r2SCAN run on CsBiF6 [R-3, rhombohedral], H(i) finished: binding energy Eb of one inserted H atom = 1.27 eV, relaxation volume Ω_rel of an interstitial hydrogen atom = 17.4 Å3, M_tot(host cell + one H atom) − M_tot(host cell) = 0.00 μ_B